DFT results

With r2SCAN meta-GGA, we obtain for cadmium platinum rhodium oxide (CdPtRh2O6) (Cmmm) a calculated E_gap of 0.00 eV.
With HSE06 hybrid DFT, we obtain for Rb4OF2 (Pbam) a calculated E_gap of 2.96 eV.
With HSE06 hybrid DFT, we obtain for C10H6O6 (C2/c) a calculated E_gap of 3.22 eV.
Calculations on NiCrAsO6 (P42nm) with HSE06 hybrid DFT yield a calculated E_gap of 0.45 eV.